DFT results

r2SCAN run on Au5CuSn6 in R-3 finished: DOS within ~0.4 eV of EF = 0.328 states/eV per atom
PBEsol run on LiAg in P4/mmm finished: D_calc = 6.357 g cm⁻³, average distance from each atom to its closest neighbor = 2.691 Å, mean bond length at the Li site for 12-fold coordination = 2.827 Å, mean bond length at the Ag site for 12-fold coordination = 2.827 Å [experiment: LiAg (CsCl type, Pm-3m): density 5.99 g/cm³]